NaSiSe₂ (C2/m) was studied in DFT-HSE06, where its computed band-gap energy equals 3.12 eV. Within DFT-HSE06, PdGe₄O₄ (F-43m) is found to have a computed band-gap energy of 3.52 eV. RbInO₂ (Pbca) was studied in DFT-HSE06, where its computed band-gap energy equals 3.35 eV. Ba₂Zn(BO₃)₂ (R-3m) was studied in DFT-HSE06, where its computed band-gap energy equals 5.66 eV. Ag₁₄Sb₁₂O₃₇ (R3) was studied in DFT-HSE06, where its computed band-gap energy equals 1.19 eV. TiV₅C₃ (C2/m) was studied in r²SCAN+rVV10, where its computed band-gap energy equals 0.00 eV. Within DFT-HSE06, garnet-type Ca₃Lu₂Ge₃O₁₂ is found to have a computed band-gap energy of 5.16 eV. HgNb₂Mo₆P₄Se₈ (P-6m2) (spin-unpolarized) was studied in r²SCAN+rVV10, where its computed band-gap energy equals 0.13 eV. Within r²SCAN+rVV10, AgAlPo₂ (I-42d) (remark: without spin-orbit coupling) is found to have a computed band-gap energy of 0.28 eV. Ba₅Ru₄O₁₅ (R-3m) was studied in DFT-HSE06, where its computed band-gap energy equals 1.77 eV. Within r²SCAN+rVV10, In₃SeS₂ (Cmcm) is found to have a computed band-gap energy of 1.13 eV. Tm₂GaSiSe₄ (P-3m1) was studied in DFT-HSE06 (remark: 4f levels left out), where its computed band-gap energy equals 1.34 eV. Within DFT-HSE06, Li₁₁Hg₄Sn₄SbTe₂₀ (I-4) is found to have a computed band-gap energy of 0.99 eV. Within HSEsol, MgAl6Si4C9 (P21/c) is found to have a computed band-gap energy of 2.07 eV. Within DFT-HSE06, VO₂ (P2₁/c) is found to have a computed band-gap energy of 2.03 eV. When it is measured, the optical gap is 0.6 eV (threshold of d-d transitions, optical absorption). Pt₂ZnAl (P4/mmm) was studied in DFT-r2SCAN, where its computed band-gap energy equals 0.00 eV.